Computed values

Compound  Space group  Case  experimental value  Theory  Remark  Electron affinity [eV]
rhombohedral GaGeSe  R-3m, #166  freestanding sheet, layer number N = 1  -  rVV10  -  4.87
(1 0 0)-oriented tetragonal Cu2CdSiS4 surface  I-42m, #121  13.5 Å thick film  -  GGA-PBEsol  -  5.03
(1 0 0)-oriented tetragonal LaYO2Te surface  I4mm, #107  4.0 Å thick film  -  TASK  -  0.39
ScOCl  Pmmn  sheet, 3 layers  -  HSE06+D3  -  3.27
(1 0 0)-oriented tetragonal Ba2TiSe4 surface  I4/mmm, #139  7.4 Å thick film  -  r²SCAN+SOC  doubtful: the cell's symmetry or starting geometry may have kept it from a lower structure  4.13
Sb6STe8  -  neutral Te vacancy (site 2 of 3) in a sheet, 30-atom cell  -  GGA-PBEsol  doubtful  4.44
Sr2CaP4  Fdd2  (010) surface, 4.3 Å film  -  r²SCAN  -  1.59
LiMgN  F-43m  (110) surface, 3.5 Å film  -  r²SCAN+rVV10  -  2.07
trigonal AsP  P3m1, #156  freestanding sheet, layer number N = 1  -  HISS  doubtful: this k-mesh is coarse for a metal  3.98
BaZrF6  Cmme  (110) surface, 15.8 Å film  -  HSE03  -  1.46
MgZn2SSe2  P3m1  (11-20) surface, 6.0 Å film  -  r²SCAN  -  3.25
Y2SSeH2  P-3m1  (11-20) surface, 3.8 Å film  -  r²SCAN  -  4.18
(0 1 0)-oriented monoclinic Al2O3 surface  P21/c, #14  6.0 Å thick film  Al2O3 (phase not stated): electron affinity 1.92 eV  HSE  -  3.17
(0 0 1)-oriented tetragonal K2MgH4 surface  I4/mmm, #139  20.1 Å thick film  -  r²SCAN  -  0.35
(1 0 1)-oriented tetragonal LaRhAsF surface  P4/nmm, #129  3.6 Å thick film  -  HSE12s  -  3.58
(0 1 0)-oriented orthorhombic K2Ag2GeSe4 surface  Fddd, #70  13.7 Å thick film  -  GGA-PBEsol  -  3.86